Formula & Case & Method & Remark & Lower limit of log10 of the uptake rate on Cu(111) over that on SiO2 (150 °C) & Lower limit of log10 of the uptake rate on Cu(111) over that on SiO2 (250 °C) & Lower limit of log10 of the uptake rate on Cu(111) over that on SiO2 (350 °C) & Upper limit of log10 of the uptake rate on Cu(111) over that on SiO2 (150 °C) & Upper limit of log10 of the uptake rate on Cu(111) over that on SiO2 (250 °C) & Upper limit of log10 of the uptake rate on Cu(111) over that on SiO2 (350 °C) \\
\hline
clean Cu(111) compared with amorphous SiO2 with an OH density of 4.1 nm⁻² & initial uptake of bis(ethylbenzene)molybdenum with no inhibitor, precursor partial pressure 10 Pa & transition-state theory on rev-vdW-DF2//r2SCAN+rVV10 (no better than guessing on published processes) & this method missed its lab check on sticking probabilities; first steps on ideal surfaces, not a film's selectivity; one patch of a glass that a learned potential made; the limits are for a further step that takes 1 s or no time; the slab has a lower form; this approach missed its lab check on selectivity; uptake on Cu(111) is rough; uptake on SiO2 is rough & -1.2 & -1.0 & -0.8 & 8.9 & 3.6 & 5.2 \\